La2CoAg [Amm2] / r2SCAN / NN Co–Ag separation 2.96 Å / NN La–Co separation 3.05 Å / NN La–Ag separation 3.07 Å
C12H10Cl3P [C2/c] / r²SCAN+rVV10 / occupation n_2p per C atom 3.1 / occupation n_1s per H atom 0.7 / VBM-referenced center of mass of the occupied H 1s partial DOS -5.13 eV / occupation n_3p per P atom 2.5 / occupation n_3p per Cl atom 5.3 / VBM-referenced center of mass of the occupied Cl 3p partial DOS -2.09 eV